- LaCu$_{x}$Al$_{1-x}$O$_{3}$ (x = 0.375) [#167], configurationally random alloy: r²SCAN formation energy -3.09 eV atom⁻¹
- Zr(Te$_{1-x}$Se$_{x}$)$_{2}$ (x = 0.2595) [#164], configurationally random alloy: r2SCAN+rVV10 formation energy -1.18 eV atom⁻¹
- Zr$_{2}$Si$_{0.5}$Rh$_{0.5}$ [#140], configurationally random alloy: r²SCAN formation energy -0.68 eV atom⁻¹
- Cd$_{x}$Zn$_{1-x}$Se (x = 0.114) [#186], configurationally random alloy: r2SCAN+rVV10 formation energy -0.81 eV atom⁻¹
- B$_{x}$Pd$_{1-x}$N (x = 0.933) [#194], configurationally random alloy: r2SCAN+rVV10 (remark: The cell didn't keep the structure that is given, since its atoms moved up to 1.4 Å from their sites and it was strained by 8%, so its values are those of a distorted form) formation energy -1.14 eV atom⁻¹
- Cd$_{x}$Mg$_{1-x}$SiAs$_{2}$ (x = 0.357) [#122], configurationally random alloy: r²SCAN formation energy -0.34 eV atom⁻¹
- Ca$_{x}$Tm$_{1-x}$Ni$_{2}$Ge$_{2}$ (x = 0.75) [#139], configurationally random alloy: r²SCAN formation energy -0.59 eV atom⁻¹
- V$_{x}$Ru$_{1-x}$O$_{2}$ (x = 0.5) [#51], configurationally random alloy: r2SCAN+U formation energy -1.86 eV atom⁻¹
- Ni0.75Sn0.25O [P1], random alloy: r2SCAN+U (remark: The cell didn't keep the structure that is given, since its atoms moved up to 2.6 Å from their sites and it was strained by 18%, so its values are those of a distorted form) formation energy -1.11 eV atom⁻¹
- (Sb$_{x}$Rh$_{1-x}$)$_{2}$Te$_{3}$ (x = 0.875) [#166], configurationally random alloy: r2SCAN+rVV10 formation energy -0.15 eV atom⁻¹
- Te$_{4}$O$_{9}$ [#148]: r2SCAN+rVV10 formation energy -1.10 eV atom⁻¹
- Ca$_{5}$Bi$_{3}$O$_{12}$ [#189]: r²SCAN formation energy -2.19 eV atom⁻¹